First-principles data

crystal, symmetry, case, method, result
I5 Nb1, No. 2, at 2 GPa, HSE06+D3(BJ), theoretical direct band gap 1.197 eV; direction-averaged hole mass mh (harmonic mean) 0.492 mₑ
Cu4Cd2HfSnS8, Amm2, -, vdW-DF-C09, theoretical direct band gap 0.613 eV